DFT results

We ran r²SCAN on orthorhombic NiCu₂Al₆ (space group Immm) and found that its average net Bader charge per Ni atom is -3.65 e, its average net Bader charge per Cu atom is -2.91 e and its average net Bader charge per Al atom is 1.58 e.